Simulation summary

At the GGA-PBEsol level, BiN₂SbSr₆ [Fm3̄m, no. 225] shows a formation energy per atom of -0.98 eV per atom.

At the PET-OMat-S (machine-learned potential) level, Be₂Mg₃Se₂Te₃ [R3m, no. 160] shows a formation energy per atom of -0.71 eV per atom.